Task: estimate the SevenNet-l3i5 (machine-learned potential) result for YTiNi (space group Pnma) (remark: doubtful: it relaxed to a cell whose proportions differ from the given one's by over 8%).
Answer: formation energy per atom -0.31 eV atom⁻¹

Task: estimate the DFT (PBEsol) result for Fe₂ZnSi (space group P4/mmm) (+4.5% [001] uniaxial strain, lateral dimensions fixed).
Answer: net magnetic moment μ 0.36 μ_B/atom

Task: estimate the rVV10 result for IrSnSe4 (space group P2/m).
Answer: formation energy per atom -0.32 eV atom⁻¹

Q: What does DFT (r2SCAN) give for CoRu3Cu4 (space group P4mm)?
A: The mass density is 10.43 g/cm³, the mean nearest-neighbour distance is 2.502 Å, the lattice parameter a is 3.728 Å, the unit-cell parameter c is 7.060 Å and the ⟨d⟩ from the Ru site to its 12 NNs is 2.597 Å.